Crystal & Case & Theory & Remark & Infrared intensity gained (per cell, as that of one line of the same height) [km/mol] \\
\hline
amorphous SiO2 with 4.1 OH per nm² & gain peak (mostly the N-C stretch of CH3 bonded to N; the lower in wavenumber of 2 such) in the infrared difference spectrum (after less before, reacting groups only, field normal to the surface, 20 cm-1 line width) of the step O-H* + Hf(NEtMe)4 → O-Hf(NEtMe)3* + HNEtMe, 1.5 nm² cell & r²SCAN+rVV10 & not checked against measurements; one small patch, and a learned potential made the glass; the product may have lower forms & 26 \\